Computed values

At the transition-state theory on optB88-vdW//r2SCAN+rVV10 (no better than guessing on published processes) level, the initial uptake of (1-ethyl-1,4-cyclohexadiene)(ethylbenzene)ruthenium with no inhibitor on bare Ru(0001) versus bare a-HfO2 (precursor at 10 Pa) (remark: r2SCAN+rVV10 missed its lab check on sticking probabilities; first steps on ideal surfaces, not a film's selectivity; one patch of a glass that a learned potential made; this approach missed its lab check on selectivity; uptake on Ru(0001) may be too high; uptake on bare HfO2 is rough) shows a log10 of the adsorption rate ratio Ru(0001)/bare HfO2 at 150 °C of 0.0 and a log10 of the adsorption rate ratio Ru(0001)/bare HfO2 at 350 °C of 2.1.